{"formula": "orthorhombic Au4MgBa2Ge3", "sg": "No. 21", "case": "substitutional indium on the germanium site (5-fold site), 1 in every 9 substituted", "xc": "SG4", "DOS near E_F (about ±0.4 eV) [states/eV per atom]": 0.456}
{"formula": "Sc2Mn3Al", "sg": "R-3m", "case": "Lu substituting for Sc, 1 in 8", "xc": "r²SCAN", "ΔE_sub [eV]": 0.35}